Relaxed structures from a DFT study of interstitial H near the interface of SiO2 on GaN(1-100)

They can include metastable forms and reference structures, such as a clean host or a free molecule. Learned potentials proposed many of the starting structures, and made any amorphous part.

A periodic cell (Ga160H9N160O140Si70, net moment 1 μB), relaxed in HSE06:
539
Lattice="12.7344 10.3688 0 -12.7344 10.3688 0 -0.7418 0.9081 25.2844" pbc="T T T"
N -1.835 4.716 0.417
N -1.837 15.08 0.414
Ga -1.823 2.742 0.594
Ga 1.385 8.051 0.648
N -1.881 9.901 0.649
N 1.47 10.039 0.617
N -11.266 10.054 0.606
Ga -1.827 13.106 0.594
N 4.577 15.213 0.631
Ga -1.792 18.315 0.649
Ga 1.402 18.431 0.606
Ga 1.41 2.813 0.7
N -5.018 4.618 0.699
N 1.402 4.763 0.687
N 4.586 4.851 0.687
Ga -1.805 7.947 0.66
Ga -5 8.027 0.694
Ga 7.744 8.029 0.694
N 10.859 9.901 0.654
Ga 1.407 13.167 0.683
N -5.017 14.989 0.713
N 1.401 15.121 0.666
Ga -8.18 8.067 0.805
Ga 4.555 8.073 0.83
N -8.107 10.022 0.834
N 4.627 10.024 0.831
Ga -8.134 13.261 0.824
Ga 4.598 13.255 0.8
N -5.036 9.996 0.908
N 7.706 9.998 0.901
Ga -5 13.075 0.947
Ga 7.736 13.073 0.932
Ga -0.209 0.251 1.5
Ga -3.396 5.373 1.54
Ga -0.252 5.434 1.476
Ga -0.214 10.616 1.498
Ga -3.387 15.74 1.544
Ga -0.246 15.801 1.465
N -0.22 2.199 1.576
Ga 2.969 5.491 1.619
N -3.399 7.32 1.621
N -0.199 7.384 1.606
N -0.22 12.565 1.571
Ga 2.971 15.856 1.592
N -3.383 17.689 1.618
N -0.176 17.754 1.582
Ga -6.562 5.432 1.651
Ga 6.186 5.437 1.679
N -6.575 7.375 1.686
N 2.922 7.431 1.689
N 6.171 7.38 1.691
Ga -3.387 10.59 1.722
Ga 9.353 10.591 1.72
Ga -9.742 10.661 1.697
Ga 2.993 10.661 1.696
N -3.326 12.534 1.725
N 9.408 12.535 1.717
N -9.748 12.611 1.692
N 2.986 12.61 1.681
N 2.924 17.799 1.672
Ga -6.583 10.643 1.842
Ga 6.156 10.646 1.832
N -6.613 12.581 1.843
N 6.119 12.584 1.827
N -0.234 4.789 3.349
N -0.225 15.161 3.343
Ga -0.225 2.827 3.415
N -3.392 4.779 3.409
N 2.971 4.813 3.448
Ga -0.214 8.014 3.43
N -0.21 9.979 3.374
Ga -0.222 13.199 3.411
N -3.378 15.149 3.414
N 2.973 15.185 3.431
Ga -0.196 18.38 3.42
N -0.202 20.344 3.373
Ga -3.363 2.827 3.512
Ga 2.969 2.857 3.51
Ga -9.79 8.028 3.501
Ga -6.578 8.002 3.523
Ga -3.394 7.976 3.457
Ga 2.942 8.033 3.509
Ga 6.169 8.008 3.523
Ga 9.361 7.976 3.455
N -3.386 9.934 3.52
N 9.356 9.934 3.518
N -9.765 9.985 3.5
N 2.968 9.99 3.501
Ga -3.359 13.196 3.519
Ga 2.969 13.23 3.499
N -6.571 15.173 3.508
N 6.152 15.175 3.49
N -6.585 9.951 3.611
N 6.154 9.957 3.604
Ga -6.579 13.224 3.615
Ga 6.152 13.227 3.601
Ga -1.798 5.422 4.335
Ga 1.346 5.431 4.335
Ga -1.783 15.792 4.341
Ga 1.355 15.801 4.335
N -1.775 2.18 4.401
N 1.356 2.205 4.375
Ga -4.968 5.425 4.386
Ga 4.552 5.445 4.4
N -8.194 7.39 4.424
N -4.976 7.368 4.418
N -1.793 7.371 4.374
N 1.35 7.383 4.399
N 4.547 7.39 4.409
N 7.777 7.369 4.406
Ga -11.379 10.619 4.369
Ga -1.776 10.599 4.373
Ga 1.351 10.625 4.364
Ga 4.545 10.623 4.45
Ga 7.776 10.602 4.444
Ga 10.966 10.593 4.375
N -4.953 12.557 4.447
N -1.77 12.555 4.406
N 1.358 12.581 4.372
N 4.54 12.577 4.45
N 7.777 12.561 4.44
Ga -4.953 15.794 4.39
Ga 4.548 15.814 4.398
N -1.771 17.741 4.381
N 1.359 17.751 4.409
Ga -8.192 10.617 4.459
Ga -4.964 10.598 4.453
N -8.193 12.571 4.457
Ga -1.8 2.825 6.226
Ga 1.359 2.83 6.211
N -4.98 4.785 6.225
N -1.815 4.78 6.181
N 1.354 4.786 6.181
N 4.563 4.791 6.231
Ga -1.803 8.011 6.208
Ga 1.359 8.019 6.226
Ga 4.553 8.018 6.244
Ga 7.774 8.011 6.238
N -11.363 9.969 6.208
N -1.795 9.965 6.211
N 1.362 9.976 6.201
N 10.953 9.959 6.215
Ga -1.794 13.2 6.232
Ga 1.363 13.207 6.211
N -4.96 15.15 6.224
N -1.793 15.156 6.193
N 1.366 15.162 6.187
N 4.558 15.165 6.234
Ga -1.774 18.374 6.226
Ga 1.374 18.383 6.245
Ga -8.189 8.015 6.266
Ga -4.984 8.008 6.255
N -8.188 9.964 6.273
N -4.978 9.959 6.274
N 4.548 9.969 6.262
N 7.765 9.962 6.263
Ga -8.18 13.206 6.271
Ga -4.963 13.197 6.269
Ga 4.553 13.213 6.266
Ga 7.766 13.201 6.263
N -0.221 2.182 7.138
Ga -3.387 5.417 7.145
Ga -0.236 5.421 7.116
Ga 2.947 5.426 7.111
N -3.38 7.37 7.15
N -0.226 7.372 7.146
N 2.95 7.379 7.148
N 6.164 7.372 7.123
Ga -0.216 10.61 7.137
Ga 2.946 10.61 7.141
Ga 6.155 10.609 7.143
Ga 9.366 10.601 7.148
N -9.786 12.556 7.134
N -0.215 12.564 7.147
N 2.95 12.565 7.137
Ga -6.56 15.791 7.129
Ga -3.371 15.787 7.149
Ga -0.214 15.792 7.142
Ga 2.952 15.799 7.134
Ga 6.161 15.793 7.15
N -3.363 17.739 7.149
Ga -0.204 20.965 7.147
N -6.59 7.374 7.169
Ga -9.786 10.602 7.159
Ga -6.584 10.6 7.162
Ga -3.376 10.603 7.154
N -6.569 12.557 7.156
N -3.375 12.559 7.181
N 6.161 12.566 7.155
N 9.354 12.557 7.174
N -0.195 17.743 7.194
N 2.953 17.75 7.199
N -0.256 4.774 8.948
N 2.948 4.781 8.94
Ga 6.164 8.012 8.949
Ga -0.235 2.821 8.96
N -3.397 4.776 8.986
Ga -6.594 8.006 9.009
Ga -3.379 8.01 8.981
Ga -0.228 8.015 8.977
Ga 2.949 8.015 8.989
N -9.776 9.956 8.986
N -6.589 9.956 8.985
N -3.39 9.966 8.984
N -0.223 9.966 8.961
N 2.95 9.964 8.965
N 6.152 9.963 8.959
N 9.356 9.964 8.978
Ga -9.778 13.191 8.955
Ga -6.566 13.196 8.983
Ga -3.392 13.196 9.02
Ga -0.227 13.203 8.975
Ga 2.959 13.205 8.96
Ga 6.163 13.205 8.986
Ga 9.337 13.195 9.013
N -6.549 15.147 8.962
N -3.376 15.146 8.99
N -0.219 15.158 8.986
N 2.956 15.161 8.966
N 6.165 15.157 8.989
Ga -3.359 18.377 8.98
Ga -0.176 18.373 9.047
N -0.202 20.321 8.978
Ga 2.959 18.381 9.056
N 1.361 2.154 9.833
Ga 1.338 5.433 9.834
Ga 4.567 5.425 9.818
N 7.763 7.352 9.847
N -8.17 12.536 9.848
N 1.368 12.548 9.849
N -1.805 2.189 9.928
Ga -4.973 5.397 9.937
Ga -1.822 5.404 9.934
N -4.976 7.351 9.866
N -1.795 7.36 9.932
N 1.344 7.379 9.916
N 4.572 7.375 9.861
Ga -11.354 10.563 9.925
Ga -8.185 10.578 9.906
Ga -4.999 10.614 9.879
Ga -1.796 10.602 9.899
Ga 1.367 10.588 9.894
Ga 4.55 10.592 9.871
Ga 7.739 10.614 9.858
Ga 10.951 10.599 9.894
N -1.8 12.564 9.938
N 4.562 12.551 9.858
N 7.736 12.571 9.944
Ga -4.964 15.766 9.921
Ga -1.803 15.772 9.948
Ga 1.372 15.812 9.907
Ga 4.557 15.798 9.881
N -1.776 17.725 9.938
N -8.185 7.381 9.988
N -4.995 12.572 9.952
N 1.403 17.759 10.077
Ga 1.35 2.839 11.606
N 1.303 4.782 11.63
N 4.582 4.771 11.614
Ga 7.765 8.02 11.636
Ga -8.175 13.195 11.644
Ga 1.379 13.21 11.639
Ga -4.962 8.019 11.654
Ga 4.59 8.016 11.695
N -1.796 9.94 11.711
N 1.357 9.934 11.704
N 4.545 9.949 11.681
N 10.959 9.943 11.706
N -8.205 9.958 11.735
N -5.014 9.967 11.679
N 7.724 9.964 11.656
Ga 4.548 13.186 11.67
N 4.558 15.147 11.681
N 1.367 15.177 11.712
Ga -1.8 2.84 11.764
N -4.958 4.763 11.796
N -1.852 4.786 11.789
Ga -1.793 7.989 11.761
Ga 1.317 8.004 11.778
N -11.338 9.933 11.757
Ga -5.023 13.2 11.813
Ga -1.794 13.207 11.777
Ga 7.707 13.192 11.807
N -4.947 15.145 11.784
N -1.827 15.157 11.804
Ga -1.763 18.364 11.755
Ga -8.156 8.019 11.854
Ga 1.423 18.379 12.009
Ga 2.95 5.365 12.477
N 2.967 7.294 12.489
N 2.947 12.536 12.524
N -9.794 12.629 12.509
N -0.176 2.134 12.611
N -6.483 7.317 12.619
N 6.213 7.331 12.61
Ga 6.131 10.534 12.637
Ga -3.409 10.568 12.595
Ga 9.331 10.576 12.56
N -3.4 12.505 12.639
N -0.169 12.501 12.617
N 9.334 12.505 12.623
Ga -6.601 15.745 12.619
N -3.402 17.788 12.621
Ga -0.222 5.361 12.704
N -3.414 7.397 12.653
Ga -6.6 10.54 12.672
Ga -0.209 10.529 12.673
Ga 2.955 10.541 12.684
Ga -9.775 10.639 12.726
N -6.648 12.505 12.729
N 6.092 12.493 12.725
Ga -0.206 15.724 12.741
Ga 6.14 15.724 12.661
Ga 2.984 15.759 12.655
Ga -0.201 20.906 12.684
Ga -3.406 5.414 12.828
Ga -3.395 15.807 12.808
N -0.239 7.315 12.863
N -0.226 17.681 12.894
N 3.11 17.718 13.107
H 3 7.564 13.496
H -3.369 12.779 13.621
H 9.362 12.766 13.609
O 2.854 4.558 14.079
H 2.939 10.061 14.145
Si -9.857 13.332 14.13
O 2.888 14.775 14.143
Si 0.023 2.775 14.233
O -0.242 4.348 14.215
Si 6.414 7.983 14.247
O -6.621 9.524 14.19
O 6.106 9.543 14.165
O -0.211 9.599 14.248
O -3.525 9.748 14.19
O 9.22 9.783 14.163
H -9.845 10.314 14.211
Si 0.044 13.12 14.245
Si 2.897 13.191 14.159
O -0.163 14.701 14.244
O 5.988 14.749 14.189
O -6.732 14.795 14.156
Si -3.474 18.56 14.219
Si -6.343 7.955 14.262
Si -3.482 8.155 14.259
Si -6.99 13.234 14.322
Si 5.759 13.179 14.34
O -0.2 19.97 14.254
Si -0.536 8.055 14.496
Si -0.559 18.435 14.5
O -3.375 4.986 14.614
O -3.3 15.412 14.591
O 1.51 2.388 14.77
O 7.881 7.626 14.847
O 1.509 12.636 14.782
O 4.274 12.685 14.816
O -8.492 12.822 14.806
O -4.882 7.598 14.893
O -2.081 7.711 14.918
Si 3.645 17.831 14.884
O -2.102 18.11 14.91
O -7.509 7.071 14.954
O -1.051 1.911 15.072
O 5.401 7.089 15.123
O -1.081 12.323 15.078
Si 3.896 7.559 15.449
O -6.117 12.545 15.458
O 6.661 12.501 15.461
O -9.049 8.898 15.676
O 0.247 7.413 15.765
O 2.86 16.795 15.837
O 0.174 17.756 15.759
Si -3.42 4.667 16.192
O 4.04 9.007 16.155
Si -3.41 15.109 16.165
O 3.192 6.409 16.311
O -4.864 14.52 16.52
Si -1.356 2.281 16.611
O -2.372 3.501 16.581
Si -1.379 12.712 16.612
O -2.36 13.962 16.606
O 7.873 14.451 16.635
Si -5.516 13.102 16.844
Si 7.29 12.976 16.863
O 8.347 11.795 17.068
O -4.538 11.886 17.177
O 0.026 2.752 17.288
O -3.113 5.844 17.256
Si -8.845 9.146 17.281
O 0.01 13.122 17.315
O -3.191 16.284 17.254
Si 0.166 7.6 17.392
O -1.993 11.444 17.393
O 10.83 11.379 17.449
Si 0.087 17.942 17.378
Si 2.777 16.766 17.467
O 0.535 9.155 17.638
O -9.95 10.275 17.64
O 0.389 19.513 17.608
Si 4.001 9.268 17.737
Si 2.871 6.481 17.894
O 1.237 16.94 17.925
O -9.113 7.691 17.957
O -7.455 9.617 17.991
O 2.868 10.392 17.981
O 1.272 6.614 18.058
O -1.231 7.308 18.126
O -6.498 13.367 18.087
O 3.398 15.442 18.146
Si 9.397 11.44 18.204
Si -3.394 11.486 18.197
O 6.362 13.028 18.166
O -1.271 17.637 18.175
O 3.627 7.826 18.398
O 5.388 9.707 18.413
Si -11.296 9.979 18.489
O 3.491 5.193 18.613
Si -2.587 6.561 18.598
Si -2.658 16.938 18.624
Si 1.441 10.013 18.652
Si 0.436 2.505 18.827
O -3.705 10.061 18.801
O 8.979 10.081 18.899
Si 0.405 12.889 18.862
O 1.667 3.445 19.137
O -3.757 7.55 19.094
O -11.923 11.331 19.06
O 0.691 11.332 19.133
O 1.68 13.767 19.163
O -3.809 17.941 19.155
O -3.319 12.639 19.328
O 9.442 12.637 19.296
O 4.206 13.222 19.433
Si 3.117 14.395 19.359
O -8.583 13.124 19.518
Si 3.093 3.954 19.574
Si -7.082 9.85 19.578
Si -6.986 12.924 19.554
Si 5.764 12.892 19.648
O 1.857 19.387 19.692
O -0.763 2.949 19.791
Si -4.166 8.919 19.82
O -6.632 11.382 19.808
O -0.795 13.366 19.812
O -2.266 5.661 19.931
Si 8.59 8.929 19.944
O 1.795 9.072 19.89
O -2.359 15.995 19.93
O -5.782 8.97 20.017
Si 5.669 9.86 20.013
O 5.953 11.422 20.279
Si -2.141 2.43 20.427
O 7.019 9.024 20.361
Si -2.157 12.796 20.445
O -8.394 9.593 20.51
O 6.468 13.868 20.726
Si -9.786 8.813 20.842
O 4.333 9.414 20.838
O -6.323 13.781 20.765
O 3.124 15.093 20.804
O 3.336 17.642 20.939
O 3.145 7.099 20.998
Si 2.879 8.683 21.008
O -1.855 11.312 20.973
O 10.871 11.324 20.99
O 3.046 4.487 21.09
O -4.546 5.43 21.161
O -3.31 9.117 21.197
O -4.625 15.744 21.165
O 5.488 16.227 21.235
Si -2.951 5.141 21.315
O 5.375 5.758 21.278
O 9.531 9.075 21.257
Si -3.024 15.477 21.323
O -2.661 3.551 21.458
O -2.703 13.895 21.488
Si 6.726 15.226 21.543
Si 3.891 16.285 21.535
Si -6.081 15.161 21.568
Si 3.787 5.792 21.65
O -0.697 8.991 21.801
Si -2.031 9.932 21.794
O -0.606 19.411 21.77
Si -1.958 20.315 21.821
O -10.617 9.218 22.154
O 2.036 9.038 22.32
O -2.369 5.795 22.713
O -2.421 16.152 22.702
Si 0.638 19.708 22.795
Si 0.531 9.252 22.862
O -12.394 10.919 23.116
O 3.492 16.173 23.111
O 3.442 5.77 23.233
O 0.31 10.849 23.156
O -6.03 15.063 23.19
O 6.733 15.076 23.161
O -2.22 10.437 23.309
O 10.568 10.438 23.339
O -4.524 11.053 23.834
O 8.23 11.052 23.831
O 2.635 11.27 23.85
O -7.304 11.092 23.895
O 5.437 11.08 23.894
O -10.097 11.298 23.864
O -4.456 6.625 23.96
O -4.47 17 23.972
Si -2.851 6.484 24.109
O -7.099 6.827 24.137
Si -2.863 16.847 24.105
O 0.588 18.84 24.149
O 5.624 6.826 24.153
O 0.453 8.401 24.223
Si -5.825 5.871 24.258
Si -2.992 11.415 24.292
Si 9.76 11.415 24.297
Si -11.628 11.693 24.275
Si 1.102 11.652 24.276
Si -5.836 16.239 24.272
O -2.635 2.609 24.37
O 0.792 2.882 24.38
Si 4.042 6.634 24.436
O -2.308 7.945 24.38
O -2.643 12.975 24.369
O 0.787 13.213 24.371
Si 4.045 16.999 24.372
O -2.28 18.296 24.373
O -9.249 8.107 24.526
H -5.708 8.748 24.463
H 7.034 8.748 24.464
Si 6.873 11.547 24.542
Si -8.694 11.694 24.517
Si 4.038 11.677 24.504
O 4.083 13.27 24.546
O 3.48 8.11 24.56
Si -5.872 11.55 24.553
O -8.639 13.285 24.567
O -5.773 13.12 24.67
O 6.958 13.119 24.652
H 0.695 6.012 25.008
H 0.692 16.364 24.986
